## anatase TiO2 with 1 Ca for Ti and 1 O vacancy in 8 formula units, lowest arrangement found, stress-free, space group Cm, the ideal anatase cell's axes a ≤ b
PBEsol on r²SCAN+rVV10 geometries results
remark: this method missed its lab check; the anatase cell is probably only metastable
clamped-ion permittivity ε∞,a: 6.01
high-frequency relative permittivity ε∞ in the b direction: 5.32
cc component of the high-frequency dielectric tensor ε∞: 5.55